| Compound | Space group | System | Theory | Remark | Result |
|---|---|---|---|---|---|
| methylated amorphous SiO2 with 2.8 Si-CH3/nm² and 1.4 OH/nm² (model of SiOCH) | - | reaction O-[C3H9Si]* + Hf(NMe2)4 → O-Hf(NMe2)3* + [C3H9Si]NMe2 (Hf(NMe2)4 = tetrakis(dimethylamido)hafnium) at a full inhibitor layer of (dimethylamino)trimethylsilane (bound by SiMe3(NMe2) + H* → SiC3H9* + C2H7N; 0.7 per nm²), A = 1.45 nm² per cell | rev-vdW-DF2//r2SCAN+rVV10 | not checked against measurements; one patch of a glass that a learned potential made; the slab may have a lower form | reaction energy to the adsorbed products, relative to the separated reactants -0.60 eV; reaction energy from the separated reactants to the separated products -0.56 eV |
| a-InGaZnO4 obtained at a quenching rate of 270 K ps⁻¹ | - | O atom (neighbours Ga at 1.84 Å (which has 4 O), Ga at 1.91 Å (4 O), Ga at 1.96 Å (4 O)), non-defective cell, melt-quench realization 3, spectrum broadened by 1 eV, photon energies calibrated using the experimental ZnO peak | r2SCAN with half a core hole | not checked against measurements; a learned potential made the glass | cross-section at the top of the only O K-edge NEXAFS peak 1.48 Mb |
| gas-phase reaction Ta(OMe)5 → Ta(OMe)4 + OMe | - | - | a collision-limit estimate on ωB97M-V//PBE0-D3(BJ) | not checked against measurements | maximum possible log10 k∞ at 200 °C, k∞ in s⁻¹ -26.8; maximum possible log10 k∞ at 300 °C, k∞ in s⁻¹ -18.8; maximum possible log10 k∞ at 400 °C, k∞ in s⁻¹ -13.2 |
| BHF* → BF* + H* on Mo(111) | - | - | rev-vdW-DF2 | not checked against measurements | ΔEr (each adsorbed species calculated separately) -0.16 eV |
| gas-phase reaction Pd(dmap)2 → Pd(dmap) + dmap | - | dmap: 1-dimethylamino-2-propoxo | PBE0-D3(BJ) | - | d(Pd-O) to the leaving ligand in the reactant 1.984 Å; d(Pd-N) to the leaving ligand in the reactant 2.054 Å; total Wiberg-Mayer bond order to the leaving ligand 0.84; net charge on the dissociating ligand in the undissociated reactant from Bader analysis -0.40 e; vertical electronic dissociation energy (unrelaxed fragments) 445 kJ/mol |
| elementary step HCHO* → CH2* + O* at the Al/Rh-terminated (110) surface of RhAl | - | - | optB88-vdW//rev-vdW-DF2 | the same calculation in rev-vdW-DF2 missed its lab check | activation barrier relative to the adsorbed reactant 0.45 eV; saddle-point energy with respect to the gaseous reactant -0.78 eV |
| a-In-Ga-Zn-O (In:Ga:Zn = 2:3:1) containing an H_i defect | - | - | HISS | a learned potential made the glass; not checked against measurements; in r2SCAN it would probably ionise first at some sites | σ(Ea,min) over sites for a single metal-to-metal H hop, q = -1 0.40 eV |
| amorphous Si3N4 with 4.3 NH2 and 4.3 NH per nm² | - | reaction [C2H2N3]* + HfCp(NMe2)3 → NMe2* + [C2H2N3]Hf(C5H5)(NMe2)2 (HfCp(NMe2)3 = (cyclopentadienyl)tris(dimethylamido)hafnium) at a full inhibitor layer of 1,2,4-triazole (bound by triazole + NH2* → C2H2N3* + NH3; 3.4 per nm²), less one molecule per cell,, 1.16 nm² cell, gas at 10 Pa | transition-state theory on rev-vdW-DF2//r2SCAN+rVV10 | not checked against measurements; a lower path may exist; its edge-sharing tetrahedra may be unusually reactive; one patch of a glass that a learned potential made; the slab has a lower form; with estimated vibrations | base-10 logarithm of the per-site net rate in s⁻¹ at 150 °C, assuming no competing reactions -22.2; base-10 logarithm of the per-site net rate in s⁻¹ at 250 °C, assuming no competing reactions -19.0; base-10 logarithm of the per-site net rate in s⁻¹ at 350 °C, assuming no competing reactions -16.9 |
| h-BN | P63/mmc | vacancy of B, at the measured lattice, charge -2, spin 1/2, about Cs symmetry, nucleus: N with 3 B at 1.43 to 1.47 Å, 2.47 Å from the atom with the most spin, mean of 2 alike | r2SCAN on HSE06 geometries | - | quadrupolar coupling constant CQ for nitrogen-14 -0.06 MHz; spin density integrated over the atom's Voronoi cell 0.021 electrons |
| 2H-AlN | - | H_i–Ti_Al center, charge 0, atom: N with 3 Al at 1.88 to 1.91 Å and 1 Ti at 1.98 Å, 2.0 Å from the defect | PBEsol ΔSCF on r2SCAN geometries | such values missed their lab check | EB(N 1s) − EB(N 1s, perfect crystal) 0.06 eV |
| RhTi2 | #139 | J ∥ [010] on (100), single crystal, Fuchs-Sondheimer-type diffuse surfaces with p = 0 | r2SCAN + a Boltzmann size-effect model | not checked against measurements; its bulk resistivity comes from a calculation that missed its lab check | line resistivity at 295 K (5 nm CD, aspect ratio 1) 38.0 uOhm cm; line resistivity at 295 K (10 nm CD, aspect ratio 1) 22.8 uOhm cm; line resistivity at 295 K (20 nm CD, aspect ratio 1) 15.2 uOhm cm |
| diamond cubic Si | - | Ge_i, charge +1, spin 1/2, about C3v symmetry, nucleus: Si with 4 Si at 2.38 to 2.40 Å and 1 Ge at 2.71 Å, 2.71 Å from the atom with the most spin | DD-PBE0 on HSE06 geometries | this charge is never the stable one; probably depends on the cell's size | spin density integrated over the atom's Voronoi cell 0.021 electrons |